When ThB12 in Fm-3m is calculated with GGA-PBEsol, the atomic volume is 8.3 Å³ per atom.
We ran GGA-PBEsol on alpha-quartz SiO$_{2}$ in P3$_{2}$21 (+2% uniaxial strain along [0001]) and found that its strain energy is 1.148 meV atom⁻¹ and its axial stress under uniaxial loading (tensile positive) is 1.755 GPa.